## free-standing (110) slab of monoclinic (P21/c) Hf0.5Zr0.5O2 with 8 cation layers, alternating Hf and Zr planes, 1×2 supercell, clean surfaces
r2SCAN+rVV10 results
remark: not checked against measurements
average M–O_2c bond length at the lower-vacuum-level surface: 1.99 angstrom
average Bader charge of O bonded to 2 cations at the surface with the lower vacuum level: -1.24 e
average M–O_3c bond length at the lower-vacuum-level surface: 2.11 angstrom
average Bader charge of O bonded to 3 cations at the surface with the lower vacuum level: -1.31 e

## a free-standing (011) film of 8 cation layers cut from polar orthorhombic (Pca21) HfO2, polar axis c, with 1 × (O²⁻ added on the positive face and O²⁻ taken off on the negative face) per 37 Å² cell
r2SCAN+rVV10 results
remark: not checked against measurements; it may have no barrier to the lower form; only metastable
mean d(M–O_2c) at the P⁺ surface: 1.98 angstrom
average net atomic charge (Bader) of oxygen with 2 cation neighbors at the polarization's positive face: -1.26 e
mean d(M–O_3c) at the P⁺ surface: 2.12 angstrom
average net atomic charge (Bader) of oxygen with 3 cation neighbors at the polarization's positive face: -1.32 e